Relaxed structures from a DFT study of interstitial Li at the perfect screw dislocation in SiC (F-43m)

They can include metastable forms and reference structures, such as a clean host or a free molecule. Learned potentials proposed many of the starting structures, and made any amorphous part.

The defect in the dipole's cell (C288LiSi288, charge -3), relaxed in r2SCAN:
577
Lattice="16.3671 -15.1168 1.5399 15.8743 15.1168 -1.5401 0 0 12.3218" pbc="T T T"
Si 23.155 7.871 -0.74
C 10.641 7.191 -0.578
C 21.36 7.275 -0.586
Si 10.642 5.308 -0.528
Si 12.423 7.832 -0.47
Si 19.553 10.424 -0.457
C 14.233 4.706 -0.39
C 19.581 4.755 -0.44
Si 16.009 5.354 -0.383
C 16.001 7.241 -0.414
Si 17.78 7.889 -0.441
C 12.422 9.714 -0.441
C 17.772 9.777 -0.398
Si 14.195 10.365 -0.367
Si 14.259 2.818 -0.281
C 14.179 12.249 -0.254
Si 15.939 12.908 -0.22
C 10.919 -0.395 0.046
Si 26.029 0.234 0.012
Si 31.337 0.304 0.022
C 15.882 14.794 -0.023
Si 4.422 0.367 0.074
C 19.767 -2.815 0.303
Si 10.878 -2.284 0.298
Si 23.042 0.413 0.255
C 4.374 2.248 0.303
Si 21.544 -2.157 0.35
Si 27.693 2.787 0.354
C 9.126 -2.99 0.528
C 25.921 2.14 0.476
Si 6.147 2.868 0.506
Si 9.097 -4.819 0.607
C 6.143 4.754 0.583
C 23.406 -5.343 0.659
Si 24.06 5.357 0.713
C 7.284 -5.362 0.848
Si 7.938 5.341 0.81
C 7.945 7.227 0.765
C 24.063 7.24 0.751
Si 25.202 -4.754 0.913
C 22.256 4.791 0.929
Si 9.743 7.821 0.925
C 25.199 -2.881 0.999
Si 22.259 2.93 1.019
Si 20.461 7.911 0.99
C 20.459 9.799 1.04
Si 5.423 -2.141 1.146
C 8.269 -0.46 1.124
C 9.802 2.145 1.068
C 11.551 4.682 1.057
Si 13.33 5.324 1.125
Si 18.682 5.381 1.107
C 13.324 7.21 1.087
C 18.678 7.268 1.083
Si 15.101 7.859 1.126
Si 11.525 10.336 1.091
C 3.651 -2.801 1.205
Si 26.966 -2.261 1.225
C 20.493 2.247 1.215
Si 11.574 2.794 1.17
C 16.905 4.734 1.167
C 15.095 9.743 1.164
Si 16.868 10.396 1.169
C 15.158 2.192 1.296
Si 16.925 2.846 1.273
C 16.843 12.281 1.284
C 13.466 -0.354 1.55
C 26.929 -0.378 1.524
C 18.733 -0.295 1.528
Si 9.947 0.265 1.46
Si 15.216 0.303 1.5
Si 20.473 0.349 1.451
C 5.318 -0.258 1.581
Si 1.753 0.337 1.554
Si 28.685 0.274 1.576
Si 13.517 -2.239 1.746
C 15.411 -12.924 1.759
Si 17.175 -12.269 1.78
C 17.08 -2.837 1.764
Si 18.845 -2.179 1.775
C 28.616 2.163 1.832
Si 3.475 2.874 1.846
C 17.156 -10.381 1.886
Si 13.577 -9.792 1.928
Si 18.93 -9.733 1.945
Si 15.347 -7.257 1.925
C 15.338 -5.373 1.885
Si 17.112 -4.721 1.88
C 11.754 -2.89 1.854
C 11.799 -10.435 1.998
C 13.571 -7.905 1.964
C 18.929 -7.847 1.969
C 20.709 -5.316 2.011
Si 11.765 -4.772 1.963
C 22.503 -2.782 2.036
Si 8.181 -2.249 2.016
Si 9.984 -7.281 2.131
Si 20.711 -7.204 2.062
C 9.986 -5.404 2.129
Si 22.503 -4.686 2.134
Si 6.997 0.442 2.111
C 7.053 2.307 2.098
Si 24.984 2.828 2.138
C 24.981 4.715 2.182
Si 23.156 7.886 2.343
Si 6.375 -4.693 2.45
C 8.858 4.696 2.422
C 26.118 -5.429 2.468
C 6.384 -2.794 2.545
Si 24.311 -2.243 2.545
C 23.173 2.381 2.549
Si 8.859 2.804 2.49
Si 21.355 5.408 2.506
C 10.644 7.192 2.507
C 21.359 7.288 2.497
Si 23.039 0.515 2.586
C 19.576 4.763 2.64
Si 10.647 5.31 2.555
Si 12.425 7.831 2.611
Si 17.779 7.888 2.64
C 12.425 9.712 2.641
Si 19.551 10.419 2.624
C 27.893 -2.902 2.744
Si 19.587 2.876 2.748
C 14.229 4.701 2.692
Si 16.006 5.352 2.698
C 16 7.239 2.667
C 17.771 9.774 2.683
Si 14.197 10.364 2.714
Si 2.732 -2.176 2.81
Si 29.651 -2.241 2.848
C 12.476 2.159 2.774
C 17.819 2.226 2.832
Si 14.251 2.811 2.801
C 14.182 12.248 2.828
Si 15.942 12.908 2.862
C 21.382 -0.255 3.039
Si 12.53 0.274 3.041
Si 17.846 0.336 3.028
C 10.727 -0.378 3.131
C 29.619 -0.356 3.056
C 2.635 -0.293 3.061
C 16.105 -0.325 3.066
Si 26.074 0.269 3.148
Si 31.359 0.304 3.094
Si 4.368 0.359 3.145
C 15.889 14.794 3.063
C 18.077 -12.892 3.298
Si 14.509 -12.302 3.336
C 14.416 -2.87 3.302
Si 16.175 -2.211 3.267
C 14.482 -10.412 3.443
Si 16.258 -9.763 3.435
C 18.017 -5.341 3.447
Si 14.44 -4.754 3.417
C 19.764 -2.8 3.381
Si 10.835 -2.255 3.379
Si 21.536 -2.132 3.439
C 4.373 2.25 3.384
Si 27.701 2.796 3.432
C 19.829 -10.359 3.492
C 16.248 -7.876 3.465
Si 12.674 -7.283 3.52
Si 18.027 -7.227 3.492
C 12.668 -5.401 3.488
Si 19.796 -4.69 3.505
C 24.374 -0.442 3.455
C 25.931 2.151 3.544
Si 10.898 -9.8 3.582
Si 21.609 -9.726 3.628
C 10.891 -7.919 3.627
C 21.609 -7.846 3.634
C 9.045 -2.818 3.605
Si 6.137 2.922 3.596
C 23.409 -5.363 3.736
Si 9.068 -4.742 3.685
C 6.14 4.782 3.67
Si 23.403 -7.245 3.788
Si 24.051 5.353 3.789
C 7.946 7.23 3.846
C 24.061 7.24 3.829
C 7.279 -5.34 3.93
Si 7.943 5.346 3.892
Si 25.222 -4.815 3.973
C 25.251 -2.983 4.042
C 22.244 4.798 4.02
Si 9.743 7.823 4.013
Si 22.248 2.925 4.092
C 11.545 4.672 4.142
Si 20.456 7.911 4.074
C 20.451 9.793 4.124
Si 5.426 -2.16 4.226
C 9.783 2.117 4.173
C 16.904 4.735 4.249
Si 13.328 5.32 4.208
Si 18.679 5.383 4.19
C 13.322 7.207 4.17
C 18.676 7.268 4.166
Si 15.101 7.858 4.208
C 15.095 9.743 4.246
Si 11.526 10.333 4.174
C 3.652 -2.81 4.284
Si 27.004 -2.284 4.29
C 20.478 2.257 4.29
Si 11.564 2.778 4.26
Si 16.869 10.397 4.25
C 15.157 2.191 4.376
Si 16.923 2.847 4.353
C 16.846 12.283 4.366
Si 20.476 0.361 4.513
C 13.461 -0.357 4.6
C 27.039 -0.396 4.56
C 5.26 -0.291 4.639
C 18.727 -0.286 4.595
Si 1.761 0.338 4.646
Si 15.208 0.302 4.565
Si 28.742 0.272 4.64
Si 6.979 0.416 4.624
Si 9.901 0.239 4.72
C 15.418 -12.925 4.839
C 17.077 -2.835 4.845
Si 13.511 -2.243 4.816
Si 17.179 -12.269 4.86
C 11.75 -2.897 4.913
Si 18.84 -2.171 4.855
C 28.623 2.159 4.906
Si 3.476 2.874 4.93
C 17.158 -10.383 4.966
Si 13.579 -9.789 5.01
Si 18.931 -9.736 5.025
C 13.571 -7.903 5.046
C 18.926 -7.852 5.049
Si 15.347 -7.257 5.007
C 15.338 -5.372 4.968
Si 11.763 -4.777 5.032
Si 17.11 -4.721 4.962
C 11.801 -10.43 5.08
Si 20.708 -7.215 5.14
C 20.7 -5.332 5.088
C 22.484 -2.829 5.089
Si 9.981 -7.283 5.195
C 9.983 -5.405 5.179
Si 22.491 -4.713 5.206
C 24.359 -0.463 5.153
C 7.042 2.24 5.157
Si 24.954 2.8 5.189
Si 8.173 -2.299 5.272
C 24.966 4.697 5.256
Si 23.153 7.876 5.424
Si 6.365 -4.706 5.542
Si 24.296 -2.307 5.461
C 8.849 4.692 5.502
C 26.116 -5.425 5.557
C 6.365 -2.82 5.65
C 8.261 -0.469 5.611
C 23.142 2.286 5.57
Si 8.84 2.798 5.57
Si 10.642 5.308 5.637
Si 21.351 5.411 5.585
C 10.641 7.191 5.589
C 21.355 7.288 5.581
C 19.574 4.764 5.724
C 16.001 7.242 5.749
Si 12.423 7.831 5.694
Si 17.78 7.89 5.723
C 12.422 9.713 5.724
Si 19.553 10.425 5.707
C 27.894 -2.906 5.827
Si 19.586 2.877 5.824
C 14.234 4.706 5.774
Si 16.009 5.355 5.781
C 17.772 9.778 5.766
Si 14.195 10.364 5.796
Si 2.736 -2.171 5.892
Si 29.652 -2.243 5.931
C 12.495 2.162 5.857
C 17.818 2.226 5.916
Si 14.259 2.818 5.883
C 14.179 12.248 5.91
Si 15.94 12.908 5.944
Si 22.998 0.46 6.019
C 29.626 -0.359 6.139
C 16.093 -0.324 6.149
C 21.302 -0.321 6.053
Si 26.02 0.23 6.057
Si 12.614 0.275 6.121
Si 17.844 0.335 6.103
C 15.884 14.794 6.143
C 10.919 -0.395 6.209
C 2.665 -0.287 6.15
Si 31.36 0.304 6.179
Si 4.424 0.367 6.236
Si 16.17 -2.21 6.348
C 18.079 -12.892 6.381
Si 14.512 -12.3 6.416
C 14.407 -2.866 6.383
C 14.483 -10.413 6.523
Si 16.258 -9.764 6.516
C 16.247 -7.879 6.546
C 18.013 -5.348 6.527
Si 14.435 -4.752 6.497
C 19.754 -2.82 6.457
Si 10.878 -2.283 6.46
Si 21.524 -2.169 6.496
C 4.375 2.249 6.465
Si 27.68 2.773 6.501
C 19.83 -10.358 6.574
Si 12.667 -7.283 6.601
Si 18.025 -7.231 6.572
C 12.659 -5.397 6.57
Si 19.791 -4.703 6.584
C 25.894 2.113 6.593
Si 10.886 -9.805 6.661
Si 21.608 -9.719 6.719
C 10.881 -7.913 6.706
C 21.61 -7.84 6.718
C 9.126 -2.989 6.69
Si 6.148 2.869 6.668
C 6.144 4.756 6.744
C 23.405 -5.354 6.812
Si 9.097 -4.817 6.77
Si 23.404 -7.238 6.87
Si 24.058 5.346 6.868
C 7.944 7.232 6.926
C 24.063 7.234 6.911
C 7.284 -5.358 7.011
Si 25.201 -4.759 7.041
Si 7.939 5.345 6.972
C 25.199 -2.88 7.082
C 22.253 4.787 7.088
Si 9.737 7.839 7.086
C 9.802 2.147 7.23
Si 22.258 2.922 7.158
C 11.551 4.685 7.221
C 18.678 7.269 7.248
Si 20.461 7.911 7.157
C 20.459 9.799 7.205
Si 5.423 -2.141 7.309
C 8.269 -0.459 7.287
Si 11.574 2.795 7.333
C 16.906 4.735 7.332
Si 13.33 5.326 7.289
Si 18.682 5.382 7.273
C 13.323 7.212 7.252
Si 15.101 7.86 7.29
C 15.093 9.744 7.328
Si 11.517 10.348 7.25
Si 16.866 10.397 7.332
C 3.651 -2.801 7.369
Si 26.976 -2.264 7.352
C 20.489 2.245 7.363
Si 16.926 2.847 7.439
C 16.84 12.281 7.449
C 15.16 2.192 7.461
C 26.951 -0.389 7.581
Si 9.947 0.266 7.623
Si 20.463 0.348 7.579
C 13.467 -0.354 7.716
C 5.318 -0.258 7.745
C 18.729 -0.298 7.679
Si 1.754 0.337 7.719
Si 15.217 0.303 7.668
Si 28.695 0.269 7.694
C 15.415 -12.925 7.921
Si 17.177 -12.268 7.942
C 17.08 -2.839 7.924
Si 13.517 -2.24 7.909
Si 18.846 -2.181 7.937
C 17.157 -10.381 8.047
C 15.337 -5.375 8.047
Si 17.111 -4.723 8.042
C 11.755 -2.892 8.017
C 28.602 2.155 7.983
Si 3.475 2.875 8.008
Si 13.572 -9.798 8.087
Si 18.931 -9.734 8.106
C 13.567 -7.91 8.124
C 18.928 -7.849 8.129
Si 15.345 -7.26 8.086
Si 11.765 -4.774 8.125
C 11.79 -10.446 8.155
Si 20.71 -7.207 8.222
C 20.706 -5.322 8.168
C 22.5 -2.803 8.164
Si 8.181 -2.248 8.178
Si 9.982 -7.285 8.292
C 9.986 -5.407 8.29
Si 22.499 -4.691 8.286
Si 6.997 0.443 8.274
Si 23.059 0.444 8.349
C 7.053 2.308 8.26
Si 24.974 2.794 8.272
C 24.978 4.692 8.334
Si 23.158 7.878 8.503
C 26.104 -5.399 8.624
Si 6.376 -4.694 8.613
Si 24.315 -2.238 8.603
C 8.857 4.7 8.584
C 6.384 -2.794 8.707
C 23.176 2.3 8.658
Si 8.859 2.807 8.652
Si 10.644 5.319 8.716
Si 21.364 5.391 8.668
C 10.638 7.207 8.667
C 21.363 7.276 8.662
C 19.583 4.757 8.803
C 15.999 7.239 8.829
Si 12.421 7.84 8.772
Si 17.779 7.887 8.803
C 12.415 9.723 8.803
C 17.77 9.774 8.845
Si 19.55 10.419 8.786
C 27.876 -2.891 8.899
C 24.438 -0.483 8.915
C 12.477 2.159 8.936
Si 19.6 2.868 8.907
C 14.229 4.702 8.854
Si 16.007 5.352 8.861
Si 14.19 10.369 8.876
Si 2.729 -2.176 8.973
Si 29.637 -2.238 9.007
C 17.83 2.223 8.997
Si 14.252 2.812 8.964
C 14.168 12.254 8.99
Si 15.932 12.909 9.025
C 21.436 -0.252 9.128
C 29.594 -0.354 9.209
C 2.632 -0.293 9.226
C 16.122 -0.324 9.234
Si 26.066 0.209 9.202
Si 12.53 0.275 9.204
Si 17.871 0.333 9.196
C 15.871 14.795 9.227
C 10.727 -0.378 9.293
Si 31.343 0.304 9.254
Si 4.366 0.359 9.308
Si 16.182 -2.211 9.43
C 18.078 -12.892 9.46
Si 14.499 -12.304 9.495
C 14.419 -2.87 9.464
C 19.781 -2.798 9.537
Si 10.836 -2.255 9.541
C 4.372 2.251 9.546
C 14.478 -10.415 9.603
Si 16.255 -9.764 9.596
C 16.248 -7.877 9.626
C 12.667 -5.404 9.649
C 18.02 -5.34 9.607
Si 14.441 -4.755 9.578
Si 21.569 -2.128 9.578
Si 27.678 2.775 9.595
C 19.83 -10.357 9.654
Si 10.892 -9.812 9.74
Si 12.671 -7.288 9.681
Si 18.027 -7.227 9.652
Si 19.803 -4.688 9.664
C 25.898 2.115 9.7
Si 21.609 -9.723 9.789
C 10.889 -7.927 9.786
C 21.61 -7.842 9.795
Si 9.068 -4.745 9.846
C 9.045 -2.82 9.767
Si 6.136 2.924 9.758
C 6.14 4.785 9.831
Si 23.402 -7.233 9.95
C 23.405 -5.35 9.895
Si 24.059 5.337 9.944
C 7.944 7.238 10.008
C 24.063 7.228 9.988
C 7.279 -5.345 10.091
Si 25.207 -4.767 10.136
Si 7.942 5.352 10.053
C 25.221 -2.923 10.196
C 22.265 4.75 10.175
Si 9.737 7.841 10.174
Si 20.458 7.905 10.233
C 9.782 2.118 10.333
Si 22.268 2.862 10.258
C 11.544 4.675 10.299
C 13.321 7.21 10.328
C 18.677 7.264 10.326
C 20.452 9.789 10.284
Si 11.516 10.348 10.339
C 3.651 -2.811 10.446
Si 5.426 -2.161 10.387
Si 11.563 2.78 10.42
C 16.906 4.733 10.409
Si 13.327 5.322 10.367
Si 18.683 5.377 10.351
Si 15.1 7.86 10.368
C 15.093 9.745 10.405
Si 16.867 10.398 10.41
Si 26.976 -2.265 10.452
Li 24.013 0.695 10.453
C 15.161 2.191 10.537
C 20.497 2.245 10.452
Si 16.929 2.845 10.515
C 16.843 12.284 10.525
C 26.981 -0.389 10.719
Si 15.216 0.301 10.727
Si 20.564 0.36 10.664
C 13.467 -0.357 10.761
C 5.259 -0.292 10.8
C 18.789 -0.287 10.76
Si 1.75 0.337 10.809
Si 28.698 0.268 10.798
Si 6.978 0.416 10.785
Si 9.899 0.239 10.881
C 15.409 -12.925 10.998
Si 17.174 -12.27 11.02
C 17.091 -2.832 11.006
Si 13.514 -2.243 10.977
Si 18.862 -2.172 11.015
C 17.156 -10.382 11.127
C 15.34 -5.372 11.129
Si 17.116 -4.719 11.123
C 11.751 -2.898 11.073
C 28.611 2.158 11.07
Si 3.473 2.874 11.091
C 11.791 -10.444 11.24
Si 13.572 -9.796 11.17
Si 18.931 -9.734 11.186
C 13.569 -7.908 11.207
C 18.928 -7.849 11.209
Si 15.347 -7.258 11.167
C 20.708 -5.322 11.25
Si 11.763 -4.779 11.192
Si 20.711 -7.208 11.301
C 9.984 -5.409 11.34
C 22.498 -2.799 11.255
C 7.041 2.24 11.318
Si 9.982 -7.288 11.354
Si 22.499 -4.687 11.367
Si 8.173 -2.3 11.432
Si 24.981 2.82 11.404
C 24.971 4.704 11.425
C 26.103 -5.398 11.723
Si 6.365 -4.708 11.701
Si 24.307 -2.233 11.673
Si 8.839 2.798 11.73
C 8.848 4.692 11.661
Si 21.361 5.394 11.739
C 6.365 -2.823 11.81
C 8.261 -0.469 11.771
C 23.166 2.224 11.781
C 27.874 -2.892 11.998
C 24.429 -0.48 11.992
C 12.495 2.162 12.015
Si 19.598 2.867 11.987
Si 2.734 -2.17 12.052
Si 29.633 -2.239 12.096
C 17.826 2.222 12.075
C 29.587 -0.355 12.312
C 2.662 -0.287 12.309
C 16.109 -0.322 12.306
C 21.359 -0.305 12.281
Si 12.613 0.274 12.279
Si 17.87 0.333 12.261
C 18.074 -12.892 12.541
C 14.411 -2.865 12.542
Si 16.177 -2.209 12.506
Si 14.503 -12.303 12.576
C 14.481 -10.414 12.683
C 19.829 -10.357 12.735
Si 16.256 -9.764 12.676
C 16.248 -7.878 12.706
Si 18.027 -7.229 12.733
C 12.661 -5.396 12.73
C 18.018 -5.344 12.689
Si 14.438 -4.751 12.658
Si 19.797 -4.696 12.746
Si 10.894 -9.802 12.824
Si 12.669 -7.282 12.762
Si 21.608 -9.717 12.879
C 10.883 -7.912 12.868
C 21.61 -7.837 12.88
Si 23.403 -7.23 13.033
